Computed values

We ran PBEsol on LiO8 in Cm (at 1.5 GPa) (remark: without LO-TO splitting) and found that its ω_max(Γ) is 1514 1/cm.
When ScBi2S4Br in C2/m, No. 12 is calculated with HSE06 (remark: without LO-TO splitting), the ω_max(Γ) is 310 1/cm.